Q: What does r²SCAN give for KY4Ge5 (Pmma)?
A: The magnetic moment per atom is 0.0 μB per atom.

Q: What does r²SCAN+rVV10 give for TaSbO5 (Cc, #9)?
A: The formation energy from the elements is -2.3 eV/atom.

Task: estimate the r²SCAN result for the copper oxide Cu29O16 (R-3m, #166).
Answer: compression modulus 82 GPa

Q: What does r²SCAN+rVV10 give for the dysprosium yttrium sulfide DyY3S6 (P2_1/m, #11)?
A: The energy relative to competing phases is 0 meV per atom.

Task: estimate the RPBE result for a (10-10) slab of CoSn-type RhPb.
Answer: RPBE-calculated adsorption energy E_ads for CO -1.83 eV

Q: What does r²SCAN+rVV10 give for the niobium palladium sulfide Nb2PdS6 (C2/m, #12)?
A: The compression modulus is 47 GPa.

Q: What does HSE06, as a correction to r²SCAN+rVV10 give for a (001) slab of Cs7SbTe2 (P2_1/m, #11)?
A: The HSE06 ionization potential of the most stable surface is 1.67 eV and the EA (HSE06) is 0.62 eV.

Task: estimate the HSE06 result for GaAl7N8 (Cm).
Answer: formation energy from the elements -1.4 eV/atom